{"formula": "diamond (carbon)", "case": "Hᵢ-Mg_{C} pair, μ_tot(q = +1) = 2 μB, μ_tot(q = 0) = 1 μB", "xc": "HSE06 hybrid DFT", "remark": "such values missed their lab check", "emission bandwidth at 0 K for electron capture by a center of charge +1 [eV]": 0.20, "full width at half maximum of the emission band at 0 K for hole capture at charge 0 [eV]": 0.22}
{"formula": "a-Ga-Zn-O (cation ratio Ga:Zn = 2:1)", "case": "O atom (bonded to 3 Ga; 2.77 Å from the defect) at an O vacancy holding one H (charge +1; as H on metal; the missing O was bonded to 2 Ga and 1 Zn; nearest metals Zn at 1.9 Å, Ga at 2.0 Å, Ga at 2.5 Å, Ga at 3.1 Å and Ga at 3.2 Å)", "xc": "LAK on r²SCAN geometries", "remark": "such values missed their lab check; a learned potential made the glass", "C_Q (e²qQ/h) of ¹⁷O [MHz]": 6.21}
{"formula": "gallium phosphide", "case": "Ga_{P}, μ_tot(q = -1) = 1 μB, μ_tot(q = -2) = 0 μB", "xc": "r²SCAN + one-dimensional multiphonon theory with HSE06 coupling", "remark": "from an extrapolated curve; other routes probably dominate; such values missed their lab check badly, and real capture can be far faster", "σp (direct multiphonon, 300 K, q = -2) [cm²]": 6.2e-22}
{"formula": "zinc oxide", "case": "V_{Zn}-N_{O} pair, M_tot = 2 μ_B at q = +1, M_tot = 1 μ_B at q = 0, metastable state at q = +1", "xc": "HSE06 + one-dimensional multiphonon theory", "remark": "one charge is never the lowest (negative U); other routes probably dominate; such values missed their lab check badly, and real capture can be far faster", "electron trapping cross-section at 300 K, direct multiphonon mechanism, trap charge +1 before capture [cm²]": 1.6e-18, "electron trapping cross-section at 150 K, direct multiphonon mechanism, trap charge +1 before capture [cm²]": 2.7e-19, "electron trapping cross-section at 450 K, direct multiphonon mechanism, trap charge +1 before capture [cm²]": 3.1e-18, "Cn (300 K, direct multiphonon capture, defect charge q = +1 before capture) [cm³/s]": 3.7e-11, "Eσ for electron capture near 300 K, initial charge state q = +1 [eV]": 0.05}
{"formula": "the reaction Cu(hfac)(cod)(g) + 3 Al(CH3)3(g) → CuAl2(s) + Al(hfac)(CH3)2(g) + cod(g) + 7/8 CH3CCH(g) + 35/8 CH4(g)", "case": "cod: 1,5-cyclooctadiene, hfac: hexafluoroacetylacetonate", "xc": "RPBE//rev-vdW-DF2", "remark": "this method missed its lab check, putting depositions too far uphill", "electronic energy of reaction [eV]": -2.98, "ΔG at 200 °C with each gas at 1 bar [eV]": -4.33, "ΔG at 300 °C with each gas at 1 bar [eV]": -4.61, "ΔG at 400 °C with each gas at 1 bar [eV]": -4.88}
{"formula": "CuInP₂Se₆ monolayer, CuInP₂S₆ structure type", "case": "ε_biaxial = -2%, optimized from a polar input structure, P along +z", "xc": "DFT-LDA", "remark": "not checked against measurements; another form is lower than the polar one", "E_VBM − E_vac (top side) [eV]": -5.307, "energy of the conduction band bottom with the top-side vacuum level set to zero [eV]": -4.318}
{"formula": "silicon", "case": "Niᵢ-Se_{Si} pair, charge 0, atom: Se with 4 Si at 2.48 to 2.65 Å, part of the defect", "xc": "HSE06 ΔSCF on r²SCAN geometries", "remark": "such values missed their lab check, which had only other elements; one k-point can split like atoms by about 0.3 eV; less sure, as charge may have moved towards the hole", "Se 3d BE shift referenced to the selenium-on-silicon defect with charge 0 [eV]": -0.07}
{"formula": "CH₂CH(O)CCH adsorbed on the Rh (100) facet", "xc": "rev-vdW-DF2", "remark": "this method missed its lab check", "ΔEf (vs. CH₄(g), H₂O(g), H₂(g)) [eV]": 3.92}